First-principles data

We ran revTPSS on YScS2 (P4/mmm) and found that its mean density of states in a window of roughly ±0.4 eV centred on EF is 0.498 states/eV per atom and its ΔH_mix relative to ScS (Fm-3m) and YS (Fm-3m) is 38.68 meV/atom. When ZnV2O4 (Fd-3m) is calculated with TASK (remark: not the ground state), the mean density of states in a window of roughly ±0.4 eV centred on EF is 0.544 states/eV per atom, the spin polarization around the Fermi energy is 100 % and the largest on-site spin moment is 1.979 Bohr magnetons. Experimentally, it has an ordered moment of 0.8 μB (for V). We ran DFT (PBEsol) on tetragonal CoNiZn2 (I4/mmm) and found that its mean density of states in a window of roughly ±0.4 eV centred on EF is 0.872 states/eV per atom and its largest normal-mode wavenumber at the simulation cell's Brillouin-zone center is 282.5 cm-1. When FeBe3 (P4/mmm) is calculated with DFT (r2SCAN) (remark: not the ground state), the mean density of states in a window of roughly ±0.4 eV centred on EF is 0.344 states/eV per atom, the largest normal-mode wavenumber at the simulation cell's Brillouin-zone center is 617.9 cm-1 and the largest on-site spin moment is 1.699 Bohr magnetons. When monoclinic Sc2NbSiO7 (Cm) is calculated with DFT (r2SCAN) (remark: doubtful: a missing or small moment may come from starting with too little spin, or none), the mean density of states in a window of roughly ±0.4 eV centred on EF is 0.334 states/eV per atom. We ran WC on orthorhombic NbW2Mo9 (Immm) and found that its mean density of states in a window of roughly ±0.4 eV centred on EF is 0.590 states/eV per atom. We ran DFT (r2SCAN) on cubic Sc6AlFeO2 (Fm-3m) and found that its mean density of states in a window of roughly ±0.4 eV centred on EF is 0.679 states/eV per atom, its spin polarization around the Fermi energy is -27.19 % and its largest on-site spin moment is 3.046 Bohr magnetons. When orthorhombic Ca2Co4B4ON (Cmmm) (under uniaxial strain of +2.4% in the [100] direction) is calculated with DFT (LDA), the mean density of states in a window of roughly ±0.4 eV centred on EF is 0.558 states/eV per atom. We ran r2SCAN+D3(BJ) on Nb3VSe2 (P4mm) and found that its mean density of states in a window of roughly ±0.4 eV centred on EF is 0.568 states/eV per atom and its largest normal-mode wavenumber at the simulation cell's Brillouin-zone center is 298.3 cm-1. We ran r2SCAN-L on tetragonal Cd3Ir2Ag (P4/mmm) and found that its mean density of states in a window of roughly ±0.4 eV centred on EF is 0.492 states/eV per atom. We ran vdW-DF-cx on Al6N2P2SbAs (P1) and found that its mean density of states in a window of roughly ±0.4 eV centred on EF is 0.077 states/eV per atom. We ran DFT (LDA) on monoclinic MnCoNi3 (Cm) and found that its mean density of states in a window of roughly ±0.4 eV centred on EF is 1.565 states/eV per atom, its spin polarization around the Fermi energy is -6.37 % and its largest on-site spin moment is 2.564 Bohr magnetons. We ran r2SCAN+D3(BJ)-ATM on rhombohedral VSe2 (R-3m) and found that its mean density of states in a window of roughly ±0.4 eV centred on EF is 0.588 states/eV per atom, its spin polarization around the Fermi energy is 77.98 % and its largest on-site spin moment is 1.300 Bohr magnetons. We ran hybrid DFT (HSE06) on orthorhombic HfZrPd3Ag (Imm2) and found that its mean density of states in a window of roughly ±0.4 eV centred on EF is 0.317 states/eV per atom and its ΔH_mix relative to Hf2Pd3Ag (P4mm) and Zr2Pd3Ag (P4mm) is 0.329 meV/atom. We ran DFT (LDA) on rhombohedral Ta2Co3Ni (R-3m) and found that its mean density of states in a window of roughly ±0.4 eV centred on EF is 1.355 states/eV per atom. When HfZr2Pt3Zn3 (Amm2) is calculated with DFT (PBEsol), the mean density of states in a window of roughly ±0.4 eV centred on EF is 0.615 states/eV per atom, the largest normal-mode wavenumber at the simulation cell's Brillouin-zone center is 213.5 cm-1 and the ΔH_mix relative to ZrPtZn (P-62m) and HfPtZn (P-62m) is -0.157 meV/atom. When In3AsSeS (C2) is calculated with hybrid DFT (HSE06), the mean density of states in a window of roughly ±0.4 eV centred on EF is 0.239 states/eV per atom and the largest normal-mode wavenumber at the simulation cell's Brillouin-zone center is 183.0 cm-1. When cubic CoSnSi (F-43m) is calculated with DFT (PBEsol), the mean density of states in a window of roughly ±0.4 eV centred on EF is 0.477 states/eV per atom, the largest normal-mode wavenumber at the simulation cell's Brillouin-zone center is 277.3 cm-1 and the ΔH_mix relative to CoSi2 (Fm-3m) and CoSn2 (Fm-3m) is 179 meV/atom. We ran DFT (LDA) on orthorhombic Mn4Zn3GaGe4 (Amm2) and found that its mean density of states in a window of roughly ±0.4 eV centred on EF is 0.488 states/eV per atom, its spin polarization around the Fermi energy is -23.57 % and its largest on-site spin moment is 2.453 Bohr magnetons. When orthorhombic ordered K0.25Rb0.75HPo (Imm2) is calculated with DFT (PBEsol), the mean density of states in a window of roughly ±0.4 eV centred on EF is 0.419 states/eV per atom. We ran DFT (LDA) on triclinic Nb3Mo2WRu3Ni3 (P-1) and found that its mean density of states in a window of roughly ±0.4 eV centred on EF is 0.799 states/eV per atom. We ran DFT (PBEsol) on orthorhombic ordered Sr0.5Ca0.5RhSn (Imma) and found that its mean density of states in a window of roughly ±0.4 eV centred on EF is 0.667 states/eV per atom, its G_Hill is 29.26 GPa, its Young's modulus (Voigt–Reuss–Hill average) is 74.67 GPa, its largest normal-mode wavenumber at the simulation cell's Brillouin-zone center is 203.8 cm-1, its ΔH_mix relative to SrRhSn (P4/nmm) and CaRhSn (P4/nmm) is 5.697 meV/atom and its isotropic Poisson ratio (VRH) is 0.276. When Y10PN (P2/m) is calculated with SG4, the mean density of states in a window of roughly ±0.4 eV centred on EF is 1.203 states/eV per atom. We ran rVV10 on trigonal Cd6SSeTe4 (P3m1) and found that its mean density of states in a window of roughly ±0.4 eV centred on EF is 0.389 states/eV per atom.